With GGA-PBEsol, we obtain for LaNiGa3 (I4mm) a resistivity times mean free path, ρλ (along c) of 14.82 10⁻¹⁶ Ω m².